Calculated properties

- MgHgS2 (space group P3m1, trigonal): DFT-PBEsol (remark: without LO-TO splitting) ω_max(Γ) 351 cm⁻¹
- Cs2SnGeF2Br4 (space group Pm, monoclinic): DFT-PBEsol (remark: doubtful: two programs disagree under PBEsol) maximum zone-centre vibrational frequency of the computational cell 486.6 cm⁻¹
- PbZnSn2Sb4 (space group I-4, tetragonal), at 4.5 GPa: DFT-PBEsol mean atomic volume 32 Å3/atom
- open-framework Si (Si24) (space group Cmcm), +1.12% shear strain between [010] and [001]: r2SCAN+rVV10 E_strain 0.300 meV/atom, shearing stress 0.398 GPa